Simulation summary

rhombohedral PrCuO2 in R-3m, #166, +2% uniaxial strain along [1-100] by PBE (remark: doubtful: the cells may be in different spin or electronic states, so their differences needn't come from the stated change) -> density of states within about 0.2 eV of the Fermi energy 1.103 states/eV per atom, Fermi-surface average of vF 0.596 10⁵ m/s, strain energy Es 0.736 meV/atom
tetragonal BaCaTiO4 in I4mm, #107, on the lattice of BaSrTiO4 by PBEsol (remark: without LO-TO splitting) -> ω_max(Γ) 571 cm⁻¹
rhombohedral NiSnI6 in R3, #146 by rev-vdW-DF2 -> computed band gap Eg 0.34 eV
WMoO6 in Fm-3m, -1.2% biaxial strain in the (001) plane by PBE -> cell volume per atom 13.7 Å³ per atom
tetragonal NaCuF2 in P4/mmm, #123 by PBE -> cell volume per atom 12.4 Å³ per atom
2H-SnS2 in P-3m1, #164 by GW (G₀W₀@PBE) -> computed band gap Eg 2.05 eV; vs experiment: band gap 2.3 eV (hexagonal)
rhombohedral ordered PbS0.6Te0.4 in R-3m, #166, -0.8% biaxial strain in the (0001) plane by PBE -> direction-averaged hole mass mh (harmonic mean) 0.129 m0, strain energy Es 0.911 meV/atom, half-trace of the in-plane stress tensor (compression negative) -0.601 GPa
stannite-type Cu2ZnSnS4 by PW91 (remark: doubtful: the gap is so narrow that the bands may be crossed or inverted) -> computed Eg (direct) 0.024 eV
monoclinic PtPd2NiSi4 in Pm, #6 by LDA -> density of states within about 0.2 eV of the Fermi energy 0.262 states/eV per atom
monoclinic Sr2PtPd3As4 in Cm, #8, +2.4% biaxial strain in the (001) plane, other dimensions held by PBE -> density of states within about 0.2 eV of the Fermi energy 0.451 states/eV per atom, strain energy Es 12.44 meV/atom, half-trace of the in-plane stress tensor (compression negative) 3.787 GPa
monoclinic ScTaO4 in C2/m, #12 by MACE-MPA-0 (machine-learned potential) -> E_f -3.36 eV/atom
monoclinic GeSiAs2O in Cc, #9 by PBEsol (remark: without LO-TO splitting) -> ω_max(Γ) 815 cm⁻¹
GaScN2 in P3m1 by PBEsol -> volumetric mass density 5.763 g cm⁻³, mean nearest-neighbour (NN) spacing 2.163 Å, length of lattice vector a 3.096 Å, unit-cell parameter c 14.86 Å, average distance from the Ga site to its 6 nearest neighbors 2.148 Å
hexagonal Hf3Co3GeSi2 in P-62m, #189, on the lattice of Ti3Co3GeSi2 by PBE -> mean nearest-neighbour (NN) spacing 2.429 Å, average distance from the Hf site to its 7 nearest neighbors 2.636 Å
tetragonal EuPd2Ge2 in P4/nmm, #129, +1.5% biaxial strain in the (110) plane by PET-OMat-S (machine-learned potential) -> strain energy Es 2.648 meV/atom, half-trace of the in-plane stress tensor (compression negative) 1.454 GPa
K4ZnCSe in R3m by PET-OMat-S (machine-learned potential) -> compression modulus 16 GPa